Calculated properties

## (010) Hf2ZrCoCu2Al3 surface (space group #38), 16.7 Å thick film
DFT-PBEsol results
specific surface energy: 2.21 J/m2

## Sc3CoAg2 (space group Cmmm), (010) surface, 13.7 Å film
DFT-r2SCAN results
specific surface energy: 1.38 J/m2

## indium gold antimonide InAu2Sb (space group #123), (110) facet, 5.6 Å thick film
HISS results
remark: doubtful: it includes the strain energy of another functional's geometry
specific surface energy: 0.43 J/m2

## (100) intermetallic Pt2NiZn surface (space group #139), 3.9 Å thick film
r2SCAN+SOC results
specific surface energy: 1.98 J/m2

## (10-10) Nb6CN2 surface (space group #162), 9.2 Å thick film
vdW-DF3-opt2 results
remark: doubtful: it includes the strain energy of another functional's geometry
specific surface energy: 2.96 J/m2

## rhodium nickel silicide RhNi3Si2 (space group #26), (110) facet, 9.6 Å thick film
DFT (LDA) results
remark: doubtful: it includes the strain energy of another functional's geometry
specific surface energy: 2.83 J/m2

## (11-20) ScBN2 surface (space group #156), 9.1 Å thick film
MACE-MPA-0 (machine-learned potential) results
specific surface energy: -1.19 J/m2

## hafnium tantalum nitride HfTaN2 (space group #164), (10-10) facet, 5.2 Å thick film
DFT-PBEsol results
specific surface energy: 1.86 J/m2

## Ta4W5Mo (space group P4/mmm), (110) surface, 4.5 Å film
EAM (force field) results
specific surface energy: 2.21 J/m2

## copper phosphide CuP4 (space group #14), (010) facet, 4.8 Å thick film
MACE-MPA-0 (machine-learned potential) results
specific surface energy: 0.61 J/m2

## (110) intermetallic PtCuAl surface (space group #216), 4.1 Å thick film
vdW-DF-cx results
remark: doubtful: it includes the strain energy of another functional's geometry
specific surface energy: 1.48 J/m2

## (110) intermetallic Mg4GaSn5 surface (space group #123), 7.1 Å thick film
DFT-HSE06 results
remark: doubtful: it includes the strain energy of another functional's geometry
specific surface energy: 0.51 J/m2